{"formula": "Ru(CH2CHCHCH2)(PhEt) adsorbed on Ru(0001)", "case": "PhEt: ethylbenzene", "xc": "detailed balance with unit sticking on rev-vdW-DF2", "remark": "this method missed its lab check on binding energies", "log10 k_des(200 °C) in s⁻¹": -18.1, "log10 k_des(300 °C) in s⁻¹": -11.7, "log10 k_des(400 °C) in s⁻¹": -7.2}
{"formula": "MoOBr2/Mo(321)", "xc": "detailed balance with unit sticking on rev-vdW-DF2", "remark": "this method missed its lab check on binding energies; a pose with a barely broken bond is lower; some starts fell apart, so it may be short-lived", "log10 k_des(200 °C) in s⁻¹": -49.0, "log10 k_des(300 °C) in s⁻¹": -37.2, "log10 k_des(400 °C) in s⁻¹": -28.9}